crystal  space group  case  functional  remark  isotropic HFCC for lanthanum-139 [MHz]  anisotropic ¹³⁹La hyperfine coupling constant b (A∥ = a + 2b) [MHz]
hexagonal La2O3  P-3m1  Hf on La's site next to a vacancy of O, charge -2, spin 3/2, on the O site with 4 La at a mean 2.39 Å, about C3v symmetry, nucleus: La with 7 O at 2.39 to 2.79 Å, 3.87 Å from the atom with the most spin, mean of 3 alike  PBEsol on HSE06 geometries  hardly checked against measurements for such a metal; the ground state is unsure; the orbital term is left out, and may be large; the isotropic part lacks core polarization  3.28  0.82
hafnium(IV) oxide (HfO₂)  Pca2₁, #29  F on the O site paired with La on the Hf site, charge +1, spin 1/2, on the O site with 3 Hf at a mean 2.10 Å, about C1 symmetry, nucleus: La with 7 O at 2.29 to 2.97 Å and 1 F at 2.46 Å, part of the defect, 2.31 Å from the atom with the most spin  r2SCAN on HSE06 geometries  a lower, rearranged state exists; the electron may be partly the host's own; the isotropic part lacks core polarization  116  52.8